Calculated properties

r2SCAN meta-GGA predicts that VScSi (space group Pnma, orthorhombic) has a Drude plasma frequency of 0.28 eV, a root-mean-square Fermi velocity of 1.31 ×10⁵ m/s, an interconnect figure of merit ρλ of 862 ×10⁻¹⁶ Ω m², an ωp,min of 0.27 eV, a maximum Drude plasma frequency of 0.31 eV and a ρλ along the most favorable axis of 755 ×10⁻¹⁶ Ω m².